DFT results

initially bare GaN(10-10), after adsorbing 12.2 Cl per nm², 0.99 nm² cell by r²SCAN+rVV10 (remark: a rebuilt layer, which a real surface needn't reach) -> mean QTAIM (Bader) atomic charge in the starting surface, surface Ga subsequently bonded to 1 added Cl 1.61 e, mean QTAIM (Bader) atomic charge of surface Ga in the modified surface, 1 added Cl attached 1.68 e, mean Ga–N back-bond length before modification, for back bonds that stay intact, surface Ga bonded to 1 of the added Cl 1.914 Å, mean bond distance from surface Ga carrying 1 added Cl to its back-bonded N neighbours, intact bonds, after modification 1.975 Å
HF-modified β-Ga2O3(010) (2.9 HF nm⁻² adsorbed, hydroxylated starting surface with terminal/bridging OH = 5.8/5.8 nm⁻²), periodic surface cell, 1.37 nm² in area by r²SCAN+rVV10 (remark: the starting surface has a lower form) -> mean QTAIM (Bader) atomic charge in the starting surface, surface O subsequently bonded to 1 added H -1.26 e, mean QTAIM (Bader) atomic charge of surface O in the modified surface, 1 added H attached -1.21 e